CsAuC2 (space group P4_2/mmc) was studied in BLYP+D3(BJ), where its compression modulus equals 33 GPa.
HfCu4Cd (space group F-43m) was studied in r²SCAN, where its compression modulus equals 148 GPa.
MgLa3S (space group Pmmm) was studied in HISS, where its compression modulus equals 34 GPa.
Lu2SnSe (space group R-3m) was studied in r²SCAN, where its compression modulus equals 63 GPa.